Simulation summary

1. BaHf(BO3)2 (R-3c): PBE0 calculated direct gap Eg^dir 7.47 eV, calculated band gap with SOC 7.46 eV, crystallographic density Dx 5.49 g/cm³, signed distance to the hull of all other phases (positive above) -36 meV per atom
2. NiPd2CuAu4 (P4/mmm): PBEsol (remark: the magnetic order is undecided) net magnetic moment μ 0.04 Bohr magnetons per atom
3. SiSe3 (Pc): r2SCAN+rVV10 formation energy per atom -0.35 eV/atom
4. V3(BO3)2 (Pnnm): r2SCAN+U atomic volume 9.9 Å^3/atom
5. Ba6Si (P-3m1): r²SCAN calculated electronic band gap 0.14 eV
6. hexagonal Ni3Sn: r²SCAN shear modulus μ 74 GPa, tensile modulus 197 GPa
7. TcAs4 (Cc): HSE06 net magnetic moment μ 0.00 Bohr magnetons per atom
8. BaHfTe2 (Pm): r²SCAN crystallographic density Dx 6.43 g/cm³, signed distance to the hull of all other phases (positive above) 47 meV per atom, atomization energy per atom 4.65 eV/atom, total density of states (TDOS) at EF 0.16 per eV per atom